With r2SCAN, we obtain for CaLa3Ir (space group C2) a states at Fermi level with spin-orbit coupling of 0.95 per eV per atom and a cohesive energy with spin-orbit coupling of 4.40 eV/atom.
With r2SCAN, we obtain for NaPtTeO6 (space group P-31c) a states at Fermi level with spin-orbit coupling of 0.53 per eV per atom.